formula	symmetry	case	theory	remark	result
diamond cubic Si	Fd-3m, #227	gold–bismuth defect pair (Au_Si–Bi_Si), charge -1, spin 1/2, about C1 symmetry, nucleus: Si with 3 Si at 2.32 Å and 1 Au at 2.35 Å, 4.13 Å from the atom with the most spin	PBEsol on HSE06 geometries	rough, as it's sensitive to the k-mesh; the isotropic part lacks core polarization	isotropic HFCC of ²⁹Si 11.2 MHz; anisotropic HF interaction constant b for ²⁹Si (defined by A∥ = a + 2b) 0.06 MHz
monoclinic HfO2	-	fluorine–indium defect pair (F_O–In_Hf), minimum-energy configuration at every charge state	HSE06	the supercell may bias an open shell's anisotropy; not checked against measurements	defect level E(+1/0) − E_v, hydrostatic strain with ΔV/V₀ = -1.5% 0.343 eV; defect level E(+1/0) − E_v, hydrostatic strain with ΔV/V₀ = +1.5% 0.367 eV; Fermi level above E_V at which the stable charge state changes between +1 and 0, with -2% biaxial strain in the (001) plane 0.395 eV; Fermi level above E_V at which the stable charge state changes between +1 and 0, with +2% biaxial strain in the (001) plane 0.353 eV; (+1/0) charge transition level above the VBM at -1% strain under uniaxial stress along [100] 0.363 eV; (+1/0) charge transition level above the VBM at +1% strain under uniaxial stress along [100] 0.334 eV